Calculated properties

## NaCl-type BiSc
r2SCAN+rVV10 results
modulus of rigidity: 38 GPa
elastic modulus: 95 GPa

## ZrNiAl (P-62m)
DFT-r2SCAN results
modulus of rigidity: 78 GPa
elastic modulus: 198 GPa